Calculated properties

LAK on r2SCAN geometries gives an O vacancy (charge +1; the missing O was bonded to 2 In and 1 Ga; nearest metals Ga at 1.8 Å, In at 2.3 Å, In at 2.6 Å, Zn at 2.7 Å and Ga at 3.1 Å) in a-InGaZnO₄ at a low density of 4.75 g/cm³ (remark: not checked against measurements; a learned potential made the glass; this form is never the stable one in HSE06) a second-moment width √M_2 of the full In, Ga and H ESR hyperfine envelope of 76.1 mT, a square root of the second central moment of the full EPR spectrum due to In, Ga and H hyperfine interactions without the nucleus contributing most of 23.2 mT and a spin-density participation ratio normalised to a cell of about 170 atoms of 0.041.